optB88-vdW run on LaRuAs2 [R-3m] (remark: doubtful: it includes the strain energy of another functional's geometry) finished: formation energy = -0.7 eV/atom